| crystal | symmetry | method | result |
|---|---|---|---|
| AgInS2O8 | C2/m | r2SCAN shifted to the HSE06 gap | refractive index at long wavelengths 1.66; electronic permittivity 2.76; refractive index at 589 nm 1.68; birefringence at long wavelengths 0.034; birefringence at 589 nm 0.037; Abbe number 61 |
| CoAg2SrF8 | P1 | r2SCAN+U | nearest neighbours (Co–F) 1.88 Å; nearest neighbours (Ag–F) 2.02 Å; nearest neighbours (Sr–F) 2.43 Å |
| Au2CaSb2 | P21/m | r2SCAN+rVV10 | unscreened plasma energy of free electrons 2.97 eV; least unscreened plasma energy over polarisations 1.66 eV; lowest plasmon 12.48 eV; sunlight absorbed by an opaque piece 46 %; daylight through a 10 nm film 21 %; width of hyperbolic range 0.00 eV |
| Cu6Sr2P3 | P-62m | DFT (r2SCAN) | permittivity at 633 nm (ε1) 7.1; permittivity at 633 nm (ε2) 13 |
| AlPd12Fe3 | P4/mmm | DFT (r2SCAN) | field gradient Vzz (Al) -0.13 ×10²¹ V/m²; field gradient's asymmetry (Al) 0.00; quadrupole coupling size (Al) 0.476 MHz; highest NQR line (Al) 0.143 MHz |
| SnAuTe | Pca21 | r2SCAN+rVV10 | mean Bader charge (Au) -0.60 e; mean Bader charge (Sn) 0.76 e; mean Bader charge (Te) -0.16 e |
| Co2CaBaF8 | P-1 | r2SCAN+U | largest spin moment within a sphere 2.60 μB |
| HfRu2Zn | P4/mmm | DFT (r2SCAN) | elastic constant (C11) 319 GPa; elastic constant (C12) 146 GPa; elastic constant (C13) 142 GPa; elastic constant (C33) 346 GPa; elastic constant (C44) 87.0 GPa; elastic constant (C66) 110 GPa |
| Ir2CeP2 | P4/nmm | DFT (r2SCAN) | log moment slope with log volume 2.87; hydrostatic bulk modulus 188 GPa |
| Mn2Ti3WP6O24 | R3 | r2SCAN+U shifted to the HSE06 gap | refractive index at 589 nm (across c) 1.85; refractive index at 589 nm (along c) 1.60 |
| LaAuGa2 | Cmcm | DFT (r2SCAN) | electrons per atom (filled shells, La 5d) 2.3; band centre from the Fermi level (filled shells, La 5d) -2.88 eV; electrons per atom (filled shells, La 4f) 0.2; band centre from the Fermi level (filled shells, La 4f) -2.08 eV; electrons per atom (filled shells, Au 5d) 9.5; band centre from the Fermi level (filled shells, Au 5d) -5.20 eV |
| TaYSi | I4/mmm | DFT (r2SCAN) | states at the Fermi level 0.57 per eV per atom |